DFT results

Q: What does RPBE//r2SCAN+rVV10 give for the etch step *MoCl + *Cl → MoCl2(g) (the Mo is an adatom, and takes Cl from the terrace) on Mo(110) + 0.9 Cl nm⁻² (terrace) (in-plane supercell area: 1.12 nm2) (remark: not checked against measurements; the initial surface has a lower form)?
A: The reaction energy to the adsorbed product in its most stable configuration found is -0.42 eV.

Task: estimate the rev-vdW-DF2 result for an adlayer of CH3CH(CH2)CH3 on Al/Ni-terminated NiAl(110) (0.94 nm² cell) (remark: not checked against measurements; at best metastable in rev-vdW-DF2; a forced packing, past saturation).
Answer: average formation energy per adsorbate at a coverage of 8.5 nm⁻², relative to gas-phase CH₄ and H₂ 5.69 eV

Q: What does DFT (r2SCAN) give for the 90° Lomer dislocation in BP in F-43m (Burgers vector 1/2⟨110⟩, line along ⟨110⟩, glide plane (001), core structure: 5/7 ring, dipole array with cores 15 Å apart) (remark: not checked against measurements; the crystal between the cell's cores is strongly sheared)?
A: The d_min(B-P) at the B core is 1.86 Å, the longest B–P bond length in the B dislocation core is 2.20 Å and the B–B bond distance in the B core is 1.80 Å.

Q: What does DFT (PBEsol) give for the step edge parallel to [1-11] between (110) terraces of WSi₂ (C11b structure, unreconstructed, one layer high, from the vicinal (3 2 -1) surface with terraces 9.8 Å wide, second lowest-energy edge termination in PBEsol at midway chemical potentials, whose least coordinated atom is Si with 5 neighbours, with 1 more Si atom per period than the crystal and its terraces would have) (remark: the same calculation in r2SCAN+rVV10 missed its lab check)?
A: The step energy per repeat unit at the midpoint of the pure-element chemical potential limits is 491 meV, the step energy per unit length at chemical potentials midway between the pure-element limits is 108.6 meV/Å, the E_step per period (W-rich, μ_W = μ of pure W) is 826 meV and the E_step per period (Si-rich, μ_Si = μ of pure Si) is 155 meV.